DFT results

tetragonal F₄O₅Sr₃Ti₂ (I4/mmm), (001) facet, F-terminated, with Sr beneath, from the bulk band edges by DFT (r2SCAN) → EA 3.66 eV
Ca3SeS2 (P-3m1), (10-12) surface, ending in Ca3SeS2 over Ca3SeS2, from the bulk band edges by DFT (r2SCAN) → EA 2.33 eV
monoclinic BaO₈P₂Si (C2/m), (112̄) facet, O-terminated, with O and 2 O beneath, from the bulk band edges by hybrid DFT (HSE06) → EA 1.50 eV
SrZn2As2 (P-3m1), (10-11) surface, ending in Zn over As, from the bulk band edges by DFT (r2SCAN) → EA 3.01 eV
Lu2O3 (Ia-3), (110) surface, ending in Lu4O6 over O, from the bulk band edges by DFT (r2SCAN) → EA 0.91 eV [experiment: Lu2O3 (Ia-3): electron affinity = 2 eV]
monoclinic B₃₆CSc₂Si₉ (Cm), (110) facet, SiB₂-terminated, with 2 B beneath, from the bulk band edges by DFT (r2SCAN) → EA 4.59 eV
hexagonal Nd(ClO₄)₃ (neodymium(III) perchlorate) (P6₃/m), (101̄1) facet, terminated by O (out of 4 O), with O (out of ClO), O (out of ClO), Cl (out of ClO), O, Cl (out of ClO), 3 O (out of 4 O) and O beneath, from the bulk band edges by DFT (r2SCAN) (remark: 4f levels left out) → EA 3.52 eV
tetragonal CuOTeY (P4/nmm), (102) facet, CuO-terminated, with Te beneath, from the bulk band edges by hybrid DFT (HSE06) → EA 2.44 eV
Ca3N2 (Ia-3), (111) surface, ending in 3 Ca over 3 Ca and 3 Ca, from the bulk band edges by hybrid DFT (HSE06) → EA 0.76 eV
Cu2FeSiSe4 (I-42m), (001) surface, ending in half a plane of Cu over 2 Se, from the bulk band edges by hybrid DFT (HSE06) → EA 3.32 eV
cubic double perovskite GaO₆SbSr₂, (100) facet, GaSbO₄-terminated, with Sr₂O₂ beneath, from the bulk band edges by hybrid DFT (HSE06) → EA 3.74 eV
monoclinic IrF₅ (iridium pentafluoride) (C2/c), (110) facet, F-terminated, with F and F beneath, from the bulk band edges by r²SCAN+rVV10 → EA 8.19 eV
ScTiSbO6 (P-31c), (11-20) surface, ending in 2 O over O, from the bulk band edges by DFT (r2SCAN) → EA 4.56 eV
pyrochlore Y2Hf2O7 (Fd-3m), (211) surface, ending in half a plane of YHfO over O, from the bulk band edges by DFT (r2SCAN) → EA 1.40 eV
Mg3ZnO4 (P4/mmm), (110) surface, ending in Mg3ZnO4 over Mg3ZnO4, from the bulk band edges by DFT (r2SCAN) → EA 1.31 eV
orthorhombic Au₂Cs₂S₄Sn (Fddd), (010) facet, terminated by 2 S, with Cs₂Au₂Sn beneath, from the bulk band edges by r²SCAN+rVV10 → EA 3.35 eV